First-principles data

crystal  symmetry  case  functional  remark  energy of substitution [eV]
FeCo2NiB4  Pm  Ru substituting for Fe, 1 in 4  PBEsol  -  0.69
Sb2Se2Te  R3m  Bi substituting for Sb (next to 6 Se), 1 in 14  r2SCAN+rVV10  -  -0.44
In5Ga2Sb7  I-4m2  Bi_Sb defect (site 3 of 4), 1-in-14 replacement  r2SCAN+SOC  doubtful: it includes the strain energy of another functional's geometry  0.44
omega-phase Ti  -  Sc_Ti defect (14-fold site), 1-in-36 replacement  HSE06  doubtful: it includes the strain energy of another functional's geometry  0.28
MgAg2GeS4  Pmn21  Sb substituting for Ge, 1 in 4  PET-OMat-S (machine-learned potential)  -  1.33
Ag2AlGaTe4  I-4  Zn_Al defect, 1-in-4 replacement  PBEsol  -  0.64
SrMg4AgZn2  R-3m  In_Ag defect, 1-in-4 replacement  HSE06  -  0.23
WAl5  P6_322  Cr_W defect, 1-in-6 replacement  AM05  doubtful: it includes the strain energy of another functional's geometry  0.40
ScHfZr2N  P2/m  W_Zr defect, 1-in-12 replacement  PET-MAD-S 1.6 (machine-learned potential)  -  1.58
BaNiO3  P6_3mc  Ca_Ba defect, 1-in-6 replacement  HSE06  -  0.72
CdHgZn2Te4  R3m  B substituting for Zn (site 2 of 2), 1 in 8  N12  doubtful: it includes the strain energy of another functional's geometry  3.28
In4P2AsSb  Cm  Ge substituting for P (site 3 of 4), 1 in 8  r²SCAN  -  1.30